We ran ωB97X-D3(BJ) on gaseous Ru(CO)3(N2)⁻ (doublet, anion of: tricarbonyl(dinitrogen)ruthenium) and found that its Hirshfeld charge of the ruthenium atom is 0.05 e, its min. signed Hirshfeld charge on one CO ligand is -0.30 e, its max. signed Hirshfeld charge on one CO ligand is -0.28 e, its Hirshfeld charge on the dinitrogen ligand is -0.17 e, its net Hirshfeld spin population at the Ru site is 0.35 and its Hirshfeld spin population per carbonyl ligand (minimum value) is 0.11.
We ran a collision-limit estimate on r2SCAN-D4//PBE0-D3(BJ) on the gas-phase reaction [NbCl5]2 → 2 NbCl5 (remark: not checked against measurements; at the collision or kT/h limit) and found that its log10 of the upper limit to the high-pressure-limit rate constant (s⁻¹) at 200 °C is 13.0 and its log10 of the upper limit to the high-pressure-limit rate constant (s⁻¹) at 300 °C is 13.1.